First-principles data

CsWO2(AsO4) [No. 70]
functional: r2SCAN
density: 5.39 g/cm³
energy above competing phases: 11 meV/atom
cohesive energy: 5.15 eV/atom

lithium neodymium antimonide LiNdSb2 [No. 129]
functional: r2SCAN+rVV10
density: 6.45 g/cm³
energy above competing phases: -24 meV/atom
states at Fermi level: 0.25 per eV per atom

intermetallic ZrHg3 [No. 221]
functional: r2SCAN+rVV10
density: 13.68 g/cm³
energy above competing phases: -16 meV/atom
cohesive energy: 2.22 eV/atom
states at Fermi level: 0.79 per eV per atom

magnesium palladium phosphide Mg2PdP [No. 225]
functional: r2SCAN
density: 4.72 g/cm³
energy above competing phases: 342 meV/atom
cohesive energy: 3.15 eV/atom
states at Fermi level: 0.36 per eV per atom

KSnSb [R3m]
functional: r2SCAN+rVV10
density: 4.29 g/cm³
energy above competing phases: -47 meV/atom
cohesive energy: 2.83 eV/atom

Y3SnB [Pm-3m]
functional: r2SCAN+rVV10
density: 5.25 g/cm³
energy above competing phases: 62 meV/atom
cohesive energy: 5.17 eV/atom
states at Fermi level: 0.26 per eV per atom

Li3NiMnO5 [C2]
functional: r2SCAN+U
density: 4.29 g/cm³
energy above competing phases: 29 meV/atom

hafnium monohydride [No. 164]
functional: r2SCAN
density: 12.14 g/cm³
cohesive energy: 4.68 eV/atom
states at Fermi level: 0.423 per eV per atom

Li2(BH4)Cl [I41/a]
functional: rev-vdW-DF2
density: 1.40 g/cm³
energy above competing phases: 25 meV/atom

KTlSb2Te4 [No. 166]
functional: r2SCAN+rVV10
density: 6.05 g/cm³
energy above competing phases: 1 meV/atom
cohesive energy: 2.79 eV/atom

rubidium lanthanum titanium oxide RbLaTiO4 [No. 129]
functional: r2SCAN
density: 5.38 g/cm³
energy above competing phases: -8 meV/atom
cohesive energy: 6.19 eV/atom

beta-ThNi2P2
functional: r2SCAN
density: 9.04 g/cm³
energy above competing phases: 44 meV/atom
cohesive energy: 5.48 eV/atom
states at Fermi level: 0.43 per eV per atom

Li2WO4 [R-3]
functional: r2SCAN
density: 4.60 g/cm³
energy above competing phases: -33 meV/atom
cohesive energy: 5.63 eV/atom

AgI2Cl [No. 8]
functional: r2SCAN+rVV10
density: 5.11 g/cm³
cohesive energy: 2.11 eV/atom

yttrium palladium silicide YPd2Si2 [No. 139]
functional: r2SCAN
density: 7.00 g/cm³
energy above competing phases: -71 meV/atom
cohesive energy: 5.31 eV/atom
states at Fermi level: 0.44 per eV per atom

lithium hafnium fluoride LiHfF5 [No. 15]
functional: r2SCAN
density: 4.49 g/cm³
cohesive energy: 5.54 eV/atom

LiGe [I41/a]
functional: r2SCAN
density: 3.87 g/cm³
energy above competing phases: -21 meV/atom
cohesive energy: 3.03 eV/atom
states at Fermi level: 0.06 per eV per atom
experiment: density = 3.75 g/cm³

rubidium strontium beryllium iodide Rb2SrBeI6 [No. 62]
functional: r2SCAN
density: 3.52 g/cm³
energy above competing phases: 42 meV/atom
cohesive energy: 2.92 eV/atom

BiSF [Pnma]
functional: r2SCAN+rVV10
density: 7.71 g/cm³
energy above competing phases: 3 meV/atom
cohesive energy: 3.61 eV/atom

yttrium nitride Y2N [No. 141]
functional: r2SCAN
density: 5.09 g/cm³
cohesive energy: 5.56 eV/atom
states at Fermi level: 0.393 per eV per atom

ordered Ba0.5Sr0.5Hf0.5Ti0.5O3 [No. 99]
functional: r2SCAN
density: 6.81 g/cm³
energy above competing phases: 38 meV/atom
cohesive energy: 6.71 eV/atom

HgAl2Se4 [Fd-3m]
functional: r2SCAN+rVV10
density: 5.94 g/cm³
energy above competing phases: 38 meV/atom
cohesive energy: 3.50 eV/atom
experiment: density = 6.06 g/cm³ (spinel, metastable high-pressure phase, X-ray density)

Mo4PdP5 [P63/mmc]
functional: r2SCAN
density: 7.28 g/cm³
cohesive energy: 4.87 eV/atom
states at Fermi level: 0.523 per eV per atom

Sb2O3 [Ama2]
functional: r2SCAN
density: 4.92 g/cm³
energy above competing phases: 21 meV/atom
cohesive energy: 4.11 eV/atom
experiment: Sb2O3 (phase not stated): density = 5.76 g/cm³ (one of two listed values), cohesive energy = 4.14 eV per atom (heats of formation)